First-principles data

| compound | space group | case | method | remark | result |
|---|---|---|---|---|---|
| intermetallic RuAl₅ | P3̄m1 | - | HSE06 hybrid DFT | doubtful: it includes the strain energy of another functional's geometry | E_f -0.21 eV per atom |
| LaZnAl | P63mc | +2.25% shear strain between [11-20] and [1-100] | r2SCAN meta-GGA | - | mean distance to the closest neighbouring atom 2.826 Å; shortest Zn nearest-neighbour distance 2.677 Å; maximum distance from Zn to its first-shell neighbors 2.742 Å |